Calculated properties

r²SCAN+rVV10 predicts that NaSbSe2 [P4122, no. 91] has a volume per atom of 26.3 Å^3/atom.
HSE06 predicts that AuCsTe [Pmma, no. 51] has a calculated minimum direct energy gap of 1.78 eV.